Computed values

| crystal | functional | remark | segregation energy from its most stable site in bulk Ru (negative if bound) [eV] |
|---|---|---|---|
| N diffusion along the Σ13 (31-40)[0001] symmetric tilt grain boundary in hcp Ru | PBEsol | the same calculation in r2SCAN missed its lab check | -1.58 |